First-principles data

When I migration by the interstitial mechanism in TaN (P-6m2) (at rest I takes a site of N and pushes that atom out) is calculated with RPBE on rescaled r2SCAN geometries (remark: not checked against measurements; the small cell strains the interstitial, raising its energy; the small cell strains the saddle, raising its energy; a lower path may have been missed), the activation energy for migration in the (001) plane neglecting zero-point energy is 5.21 eV and the diffusion barrier in the (001) plane with r2SCAN zero-point correction is 5.19 eV.

We ran r²SCAN on migration of the B interstitial in AlCTa2 (P6_3/mmc) (in its equilibrium configuration B kicks out a host C atom and occupies its site) (remark: not checked against measurements; the lowest interstitial has a host atom off its site, which may take a high barrier to reach; in the undisturbed crystal it would dissolve less, bind to vacancies more strongly and perhaps move faster; reaching this path from the most stable site may cost more) and found that its activation energy for migration in the (001) plane neglecting zero-point energy is 1.39 eV and its energy barrier to diffusion parallel to the (001) plane including zero-point vibrational energy is 1.33 eV.